Computed values

| Formula | Symmetry | Case | Method | Remark | Zero-phonon transition energy for electron capture by the q = 0 defect [eV] | Reorganisation energy λ for electron capture by a centre of charge 0 [eV] | Mean phonon energy ħω for electron capture at q = 0 [meV] | Lower bound on the Huang–Rhys factor S for electron capture in charge state 0 | Classical barrier height Eb for radiationless electron capture at defect charge 0 [eV] | Spectral width of the emission at room temperature (e⁻ capture, initial q = 0) [eV] |
|---|---|---|---|---|---|---|---|---|---|---|
| ordered Mg0.5Zn0.5Se | P-4m2, no. 115 | substitutional Cu on the Zn site (Cu_Zn), alloy with an ordered atomic arrangement | r2SCAN+rVV10 with HSE06 band edges | this method missed its lab check on levels | 1.81 | 0.20 | 31 | 6.3 | 3.26 | 0.25 |